- Ta3InB2 (P63/mmc): r²SCAN imaginary part of the dielectric constant due to interband transitions at 0.5 eV 47, imaginary part of the dielectric constant due to interband transitions at 0.75 eV 32, imaginary part of the dielectric constant due to interband transitions at 1 eV 24, imaginary part of the dielectric constant due to interband transitions at 1.25 eV 19, imaginary part of the dielectric constant due to interband transitions at 1.5 eV 24, imaginary part of the dielectric constant due to interband transitions at 2 eV 20
- La2Pd17 (R-3m): r²SCAN imaginary part of the dielectric constant due to interband transitions at 3 eV 14, imaginary part of the dielectric constant due to interband transitions at 5 eV 5.9
- Ca2IrC2 (P-3m1): r²SCAN imaginary part of the dielectric constant due to interband transitions at 3 eV 6.0, imaginary part of the dielectric constant due to interband transitions at 5 eV 5.3
- Ti2AlN (R-3m): r²SCAN imaginary part of the dielectric constant due to interband transitions at 3 eV 15, imaginary part of the dielectric constant due to interband transitions at 5 eV 11
- La6CoNiSn2 (I4/mmm): r²SCAN imaginary part of the dielectric constant due to interband transitions at 0.5 eV 57, imaginary part of the dielectric constant due to interband transitions at 0.75 eV 37, imaginary part of the dielectric constant due to interband transitions at 1 eV 29, imaginary part of the dielectric constant due to interband transitions at 1.25 eV 32, imaginary part of the dielectric constant due to interband transitions at 1.5 eV 23, imaginary part of the dielectric constant due to interband transitions at 2 eV 16
- CaYPd8B2 (P6/mmm): r²SCAN imaginary part of the dielectric constant due to interband transitions at 0.5 eV 42, imaginary part of the dielectric constant due to interband transitions at 0.75 eV 39, imaginary part of the dielectric constant due to interband transitions at 1 eV 37, imaginary part of the dielectric constant due to interband transitions at 1.25 eV 32, imaginary part of the dielectric constant due to interband transitions at 1.5 eV 28, imaginary part of the dielectric constant due to interband transitions at 2 eV 19
- YAuAl3 (I4mm): r²SCAN imaginary part of the dielectric constant due to interband transitions at 0.5 eV 12, imaginary part of the dielectric constant due to interband transitions at 0.75 eV 58, imaginary part of the dielectric constant due to interband transitions at 1 eV 34, imaginary part of the dielectric constant due to interband transitions at 1.25 eV 30, imaginary part of the dielectric constant due to interband transitions at 1.5 eV 35, imaginary part of the dielectric constant due to interband transitions at 2 eV 26
- SnAs3 (Pmm2): r²SCAN imaginary part of the dielectric constant due to interband transitions at 3 eV 17, imaginary part of the dielectric constant due to interband transitions at 5 eV 7.1
- LaScAs2 (R-3m): r²SCAN imaginary part of the dielectric constant due to interband transitions at 0.5 eV 0.96, imaginary part of the dielectric constant due to interband transitions at 0.75 eV 5.6, imaginary part of the dielectric constant due to interband transitions at 1 eV 10, imaginary part of the dielectric constant due to interband transitions at 1.25 eV 13, imaginary part of the dielectric constant due to interband transitions at 1.5 eV 13, imaginary part of the dielectric constant due to interband transitions at 2 eV 10
- Ta2PtAl (Immm): r²SCAN imaginary part of the dielectric constant due to interband transitions at 3 eV 15, imaginary part of the dielectric constant due to interband transitions at 5 eV 11
- PdAu15 (P-6m2): r²SCAN imaginary part of the dielectric constant due to interband transitions at 0.5 eV 24, imaginary part of the dielectric constant due to interband transitions at 0.75 eV 9.1, imaginary part of the dielectric constant due to interband transitions at 1 eV 5.5, imaginary part of the dielectric constant due to interband transitions at 1.25 eV 5.6, imaginary part of the dielectric constant due to interband transitions at 1.5 eV 6.9, imaginary part of the dielectric constant due to interband transitions at 2 eV 6.3
- Mg3Ni2Si3 (Cmcm): r²SCAN imaginary part of the dielectric constant due to interband transitions at 3 eV 16, imaginary part of the dielectric constant due to interband transitions at 5 eV 7.4
- Y2Au3ZnAl4 (P-4m2): r²SCAN imaginary part of the dielectric constant due to interband transitions at 3 eV 11, imaginary part of the dielectric constant due to interband transitions at 5 eV 7.2
- ZrRhGa5 (P4/mmm): r²SCAN imaginary part of the dielectric constant due to interband transitions at 3 eV 17, imaginary part of the dielectric constant due to interband transitions at 5 eV 10
- HoRuSi (Pnma): r²SCAN imaginary part of the dielectric constant due to interband transitions at 0.5 eV 42, imaginary part of the dielectric constant due to interband transitions at 0.75 eV 31, imaginary part of the dielectric constant due to interband transitions at 1 eV 24, imaginary part of the dielectric constant due to interband transitions at 1.25 eV 22, imaginary part of the dielectric constant due to interband transitions at 1.5 eV 19, imaginary part of the dielectric constant due to interband transitions at 2 eV 18
- AgAu4Bi (P6/mmm): r²SCAN imaginary part of the dielectric constant due to interband transitions at 0.5 eV 80, imaginary part of the dielectric constant due to interband transitions at 0.75 eV 35, imaginary part of the dielectric constant due to interband transitions at 1 eV 25, imaginary part of the dielectric constant due to interband transitions at 1.25 eV 20, imaginary part of the dielectric constant due to interband transitions at 1.5 eV 16, imaginary part of the dielectric constant due to interband transitions at 2 eV 11